DFT results

PBEsol run on trigonal CdSe (cadmium selenide) (space group P3_121) (remark: doubtful: the cell may not be fully relaxed) finished: density = 6.353 g/cm³, mean distance to the nearest neighbour = 2.654 Å, lattice constant a = 4.214 Å, mean distance from the Se site to its 4 nearest neighbours = 2.662 Å; vs observed: CdSe (P63mc): density = 5.66 g/cm³
PBEsol run on triclinic HgGaAlTe2SSe (space group P1) finished: formation energy = -0.46 eV per atom
HISS run on Y5In (space group P4/mmm) finished: volume = 32.1 Å³ per atom
r2SCAN run on AlB3N3As (space group Pm) finished: formation energy = -0.60 eV per atom
r2SCAN+D3(BJ)-ATM run on tetragonal SrMgAgSi2 (space group I-4m2) finished: density of states within about 0.2 eV of the Fermi level = 0.205 states/eV per atom
PBEsol run on orthorhombic Ba4SbCl5 (space group Immm) finished: elastic Debye temperature = 176.1 K
MACE-MPA-0 (machine-learned potential) run on tetragonal Ba2SeH2 (space group I4/mmm) finished: bulk modulus = 37 GPa
PET-OMat-S (machine-learned potential) run on tetragonal LiCoBr4 (space group I-4) finished: elastic Debye temperature = 90.08 K
r2SCAN+SOC run on Fr3CsPt2H4 (space group Amm2), -1.5% biaxial strain in the (100) plane finished: energy relative to the unstrained cell = 1.485 meV/atom, mean in-plane stress, positive in tension = -0.609 GPa
PBEsol run on Al3InPAsSb2 (space group Cm) finished: volume = 26.4 Å³ per atom
HSE06 run on CdMg2SO2 (space group Cm) finished: electron effective mass = 0.26 electron masses
r2SCAN run on trigonal Ga5AlN2P4 (space group P3m1), +0.8% biaxial strain in the (11-20) plane finished: energy relative to the unstrained cell = 1.328 meV/atom, mean in-plane stress, positive in tension = 1.607 GPa
GFN1-xTB (tight binding) run on trigonal NbSi4C5 (space group P3m1) finished: volume = 11.8 Å³ per atom
vdW-DF-cx run on SnSi3 (space group P3m1), -3% uniaxial strain along [0001] finished: calculated band gap = 0.00 eV
WC run on NbRuCo2 (space group P4/mmm) finished: density of states within about 0.2 eV of the Fermi level = 1.043 states/eV per atom, mean Fermi velocity = 3.293 10⁵ m/s
vdW-DF-cx run on monoclinic ScInSb2Se6 (space group Pm) (remark: doubtful: the gap is so narrow that the bands may be crossed or inverted) finished: calculated band gap = 0.03 eV
PET-OMat-S (machine-learned potential) run on hexagonal Hf3ZnAl3Si2 (space group P-62m) finished: elastic constant C44 = 71.64 GPa, Poisson's ratio (Hill average) = 0.303, longitudinal speed of sound in a polycrystal = 4.983 km/s, transverse speed of sound in a polycrystal = 2.650 km/s, elastic Debye temperature = 344.8 K
HSE06 run on rhombohedral InAl4P5 (space group R3m), at 1.5 GPa finished: calculated smallest direct gap = 2.878 eV
r2SCAN run on LiTiRhPb (space group F-43m), at 2.5 GPa finished: static dielectric constant = 33.7
PBEsol run on orthorhombic V2CuS4 (space group Imm2), at 10 GPa (remark: without LO-TO splitting) finished: highest zone-center phonon = 497 cm⁻¹
LDA run on rhombohedral RbBrCl2 (space group R-3m) (remark: without LO-TO splitting) finished: highest zone-center phonon = 280 cm⁻¹
PET-OMat-S (machine-learned potential) run on orthorhombic HfGe2 (hafnium digermanide) (space group Fddd) finished: formation energy = -0.45 eV per atom
r2SCAN run on MgZrPtAg (space group F-43m) (remark: without LO-TO splitting) finished: highest zone-center phonon = 253 cm⁻¹
LDA (VWN) run on orthorhombic PbZn3SSe3 (space group Pmm2) finished: calculated smallest direct gap = 1.376 eV